Simulation summary

DFT-PBEsol gives TaAgPdCu (P4/nmm) (remark: doubtful) an energy relative to the composition-weighted average of TaAg₂Cu and TaPd₂Cu in their P4/mmm forms of 0.092 meV per atom.
N12 gives Ta₄Ag₇PdCu₄ (I4mm) (remark: doubtful) an energy relative to the composition-weighted average of TaAg₂Cu and TaPd₂Cu in their P4/mmm forms of -0.378 meV per atom.